DFT results

GdSi2 on Si(001), with segregated Ge | r2SCAN with HSE06 band edges (remark: this method failed its lab check; 4f levels left out) | n-SBH: 0.44 eV | p-SBH: 0.67 eV
I4/mcm Hf2Ge(211) on P63/mmc BaNiO3(11-20) | r2SCAN+rVV10 with HSE06 band edges (remark: this method failed a lab check: a barrier's change between two metals on one substrate) | n-SBH: 0.43 eV | p-SBH: 2.77 eV
ZnO (000-1) with a Hf2Ni overlayer | r2SCAN with HSE06 band edges (remark: this method failed its lab check) | n-SBH: -0.53 eV | p-SBH: 3.03 eV
RhGa on 4H-SiC(0001) | r2SCAN with HSE06 band edges (remark: this method failed its lab check) | n-SBH: 1.66 eV | p-SBH: 1.47 eV
AlP (001) with a Pt2Sn3 overlayer | r2SCAN with HSE06 band edges (remark: this method failed its lab check) | n-SBH: 0.87 eV | p-SBH: 1.39 eV
TaBO4 (100) (I41/amd) contacted by Be (10-11) (P63/mmc) | r2SCAN+rVV10 with HSE06 band edges (remark: this method failed a lab check: a barrier's change between two metals on one substrate) | n-SBH: 1.00 eV | p-SBH: 4.29 eV
amorphous Ho0.9Ca0.1O1.45/GaN stack | r2SCAN with hybrid band edges (remark: a learned potential made the glass; this method failed a lab check: barrier for electrons; 4f levels left out) | electron barrier height: 1.391 eV
Ru2Si on SiGe(110) | r2SCAN with HSE06 band edges | n-SBH: 0.86 eV | p-SBH: 0.18 eV
amorphous Al2O3/InSb stack | r2SCAN with hybrid band edges (remark: a learned potential made the glass; this method failed its lab check) | electron barrier height: 3.418 eV | hole barrier height: 3.815 eV
3C-SiC (100) with a WC overlayer | r2SCAN with HSE06 band edges (remark: this method failed its lab check) | n-SBH: 0.50 eV | p-SBH: 1.73 eV; vs measured: WC on SiC: Schottky barrier for electrons 0.89 eV (n-type, CVD WC); WC on SiC (6H): Schottky barrier for holes 1.81 eV (p-type, contact deposited at 900 C)
6H-SiC (000-1) with a ZrN overlayer | r2SCAN with HSE06 band edges (remark: this method failed its lab check) | n-SBH: 0.53 eV | p-SBH: 2.38 eV
P-421c Pd4Se(100) on F-43m AlAs(110) | r2SCAN+rVV10 with HSE06 band edges (remark: this method failed a lab check: a barrier's change between two metals on one substrate) | n-SBH: 1.02 eV | p-SBH: 0.96 eV
GaN (10-10) with an OsO2 overlayer | r2SCAN with HSE06 band edges (remark: this method failed its lab check) | n-SBH: 0.91 eV | p-SBH: 2.24 eV
GaN (10-10) with a ScRh3 overlayer | r2SCAN with HSE06 band edges (remark: this method failed its lab check) | n-SBH: 1.01 eV | p-SBH: 2.14 eV
Se in place of Si at the interface of C54-TiSi2(311) on Si(111), 1.3×10¹⁴ per cm² | r2SCAN (remark: an idealized interface; this method failed its lab check) | electron Schottky barrier height: 0.27 eV | Schottky barrier height for holes: 0.51 eV
ZnSe (001) with a Zr5Si3 overlayer | r2SCAN with HSE06 band edges (remark: this method failed a lab check: a barrier's change between two contacts on one III–V crystal; this method failed a lab check: a barrier's change between two nitrides or other such compounds on Si or Ge) | n-SBH: 0.86 eV | p-SBH: 1.43 eV